Simulation summary

At the r2SCAN+D4 level, rocksalt calcium sulfide (#225) shows an ωTO(Γ) of 233 cm⁻¹. As measured, it has a zone-centre TO phonon of 229 cm⁻¹.
At the BLYP level, rock-salt YbS (Fm-3m) shows an ωTO(Γ) of 184 cm⁻¹. As measured, YbS (Fm-3m) has a zone-centre TO phonon of 199 cm⁻¹ (IR).
At the r2SCAN+D4 level, inverse spinel nickel ferrite (#74) (remark: the highest polar mode's) shows an ωTO(Γ) of 656 cm⁻¹.
According to HSE06+D3, tetragonal Na3SbS4 (P-421c) (remark: the highest polar mode's) has an ωTO(Γ) of 412 cm⁻¹.